Computed values

| compound | symmetry | functional | remark | energy of mixing from Ga3AlN4 and Ga3AlP4 in the Pmm2 structure [meV/atom] |
|---|---|---|---|---|
| Ga3AlP3N | Pmm2 | r2SCAN meta-GGA | - | 113.0 |
| Ga3AlP2N2 | Pmm2 | r2SCAN meta-GGA | - | 267.8 |
| Ga3AlPN3 | Pm | LAK | doubtful: it includes the strain energy of another functional's geometry | 182.8 |